Calculated properties

A surface Si atom (bonded to Cl and 2 Si, and to C of the adsorbate; 1.8 Å below the adsorbate-free surface's top heavy atom) beside reacted benzaldehyde (inserted into a surface Si-Si bond) on Cl–Si(100)(2×1) with one Si–Cl bond per dimer atom (θ = 0.85 nm⁻²) was studied in r²SCAN+rVV10 (remark: other products may be lower), where its r(Si-Cl) equals 2.04 angstrom, its Si-Si bond length (min) equals 2.34 angstrom, its longest Si–Si bond equals 2.37 angstrom and its substrate–adsorbate bond distance d(Si–C) equals 1.90 angstrom.
A Si atom (in ClSi; bonded to Cl, and to 3 Rh of the surface) of reacted SiCl2 (split into ClSi (on Rh) and Cl (on Rh)) on clean Rh(111) surface (θ = 1.01 nm⁻²) was studied in r²SCAN+rVV10 (remark: other products may be lower), where its r(Si-Cl) equals 2.03 angstrom, its shortest Si(adsorbate)–Rh(surface) bond length equals 2.27 angstrom, its d_max(Si–Rh_surf) equals 2.28 angstrom and its height above the topmost non-hydrogen atom of the adsorbate-free surface equals 1.7 angstrom.
Within r²SCAN+rVV10, a Si atom (in Cl4Si2; bonded to 3 Cl and Si) of the adsorbed product of the step O-H* + O-Si(SiCl3)Cl2* → (O)2Si(SiCl3)Cl* + HCl (earlier: Si2Cl6 binds at O-H and loses Cl as HCl; SiCl3 = trichlorosilyl) on amorphous SiO2 with 4.1 OH per nm² (coverage 0.69 per nm²) (remark: one small patch, and a learned potential made the glass; the surface is metastable, as it has a lower form; the product may have lower forms) is found to have a r(Si-Cl) of 2.04 angstrom, a d_Si-Si of 2.34 angstrom and a height above the topmost non-hydrogen atom of the adsorbate-free surface of 0.4 angstrom.
A Si atom (in ClSi; bonded to Cl, and to 3 W of the surface) of the adsorbed product of the step SiH2Cl2 → SiH2Cl* + Cl* on bare W(110) (coverage 0.88 per nm²) was studied in r²SCAN+rVV10 (remark: the product may have lower forms), where its r(Si-Cl) equals 2.05 angstrom, its shortest Si(adsorbate)–W(surface) bond length equals 2.47 angstrom, its d_max(Si–W_surf) equals 2.64 angstrom and its height above the topmost non-hydrogen atom of the adsorbate-free surface equals 1.9 angstrom.